Computed values

With r2SCAN, we obtain for the SrPd<sub>2</sub>Tl<sub>2</sub>(113) surface (space group Pnma, no. 62) a surface energy σ of 0.67 J/m². With r2SCAN, we obtain for the Ca<sub>2</sub>CdAs<sub>2</sub>(010) surface (space group Cmc2<sub>1</sub>, no. 36) a surface energy σ of 0.82 J/m². With r2SCAN, we obtain for HgRb2SnTe4(211) (space group I-42m, No. 121) a surface energy σ of 0.24 J/m². Calculations on the Ag<sub>2</sub>ZnSiS<sub>4</sub>(101) surface (space group I-4, no. 82) with r2SCAN+rVV10 yield a surface energy σ of 0.58 J/m². Calculations on the Ru<sub>4</sub>AlGe<sub>3</sub>(103) surface (space group P4/mmm, no. 123) with r2SCAN yield a surface energy σ of 1.84 J/m². With r2SCAN, we obtain for the Ag<sub>2</sub>ZnSiO<sub>4</sub>(100) surface (space group I-4, no. 82) a surface energy σ of 0.91 J/m². Calculations on the Sm<sub>2</sub>Pd<sub>5</sub>Cu<sub>5</sub>(130) surface (space group Cmmm, no. 65) with r2SCAN yield a surface energy σ of 1.46 J/m². With r2SCAN, we obtain for the PtAu<sub>5</sub>(001) surface (space group C2/m, no. 12) a surface energy σ of 1.12 J/m². With r2SCAN+rVV10, we obtain for the NbNiSi(001) surface (space group Pnma, no. 62) (without spin polarization) a surface energy σ of 3.18 J/m². With r2SCAN+rVV10, we obtain for the rubidium tetraselenotungstate(111) surface (space group Pnma, no. 62) a surface energy σ of 0.25 J/m². With r2SCAN+rVV10, we obtain for the Ag<sub>3</sub>SeF<sub>2</sub>(11-1) surface (space group P2<sub>1</sub>/c, no. 14) a surface energy σ of 0.45 J/m². Calculations on the ordered GaSb<sub>0.875</sub>As<sub>0.125</sub>(111) surface (space group F-43m, no. 216) with r2SCAN+rVV10 yield a surface energy σ of 0.82 J/m². With r2SCAN, we obtain for the Ti<sub>2</sub>MoIn(111) surface (space group Fm-3m, no. 225) a surface energy σ of 2.17 J/m². Calculations on the (10-14) surface of TiWC2 (space group R-3m) with r2SCAN yield a surface energy σ of 1.49 J/m². With r2SCAN, we obtain for the (221) surface of Y3InO (space group Pm-3m) a surface energy σ of 1.13 J/m². Calculations on the wittichenite-type Cu<sub>3</sub>SbS<sub>3</sub>(010) surface with r2SCAN (remark: perhaps lowered by a distortion) yield a surface energy σ of 0.36 J/m². With r2SCAN+rVV10, we obtain for the CaSi<sub>2</sub>B<sub>2</sub>O<sub>8</sub>(1-20) surface (space group P-1, no. 2) a surface energy σ of 1.12 J/m². Calculations on the Ta<sub>2</sub>Pt<sub>3</sub>S<sub>8</sub>(120) surface (space group Pbam, no. 55) with r2SCAN+rVV10 (remark: may be polar) yield a surface energy σ of 0.46 J/m². Calculations on the gallium-I(110) surface with r2SCAN+rVV10 yield a surface energy σ of 0.90 J/m². Measurements on Ga (Cmce) find a mean surface energy of 0.77 J/m² (293 K). With r2SCAN+rVV10, we obtain for the (100) surface of Th4GeAs3 (space group Pm-3m) a surface energy σ of 1.07 J/m². With r2SCAN, we obtain for the (101) surface of Ti6Ge5 (space group Ibam) a surface energy σ of 1.71 J/m². With r2SCAN, we obtain for the NbMo(221) surface (space group Pm-3m, no. 221) a surface energy σ of 3.02 J/m². Calculations on the (201) surface of Ti2FeRu4RhB2 (space group P2/m) with r2SCAN yield a surface energy σ of 2.72 J/m². Calculations on the (13-3) surface of AgCdInSe3 (space group Cc) with r2SCAN+rVV10 yield a surface energy σ of 0.46 J/m². With r2SCAN+rVV10, we obtain for the stannane(10-3) surface (space group C2/c, no. 15) a surface energy σ of 0.09 J/m². Calculations on the LaMg<sub>2</sub>Ni<sub>9</sub>(0001) surface (space group R-3m, no. 166) with r2SCAN yield a surface energy σ of 1.89 J/m². Calculations on the Ti<sub>2</sub>Al(110) surface (space group I4/mcm, no. 140) with r2SCAN yield a surface energy σ of 1.69 J/m². Calculations on the Hf<sub>3</sub>Pd<sub>4</sub>As<sub>4</sub>(10-1) surface (space group Pm, no. 6) with r2SCAN yield a surface energy σ of 1.14 J/m². Calculations on the KPt<sub>4</sub>Ga<sub>4</sub>(110) surface (space group I422, no. 97) with r2SCAN yield a surface energy σ of 0.68 J/m². Calculations on the Rh<sub>2</sub>InTe(11-1) surface (space group P2<sub>1</sub>/c, no. 14) with r2SCAN yield a surface energy σ of 1.00 J/m². Calculations on the InSn<sub>4</sub>Bi(112) surface (space group C2/m, no. 12) with RPBE yield a surface energy σ of 0.16 J/m². With r2SCAN+rVV10, we obtain for La3NTl(100) (space group Pm-3m, No. 221) a surface energy σ of 1.02 J/m².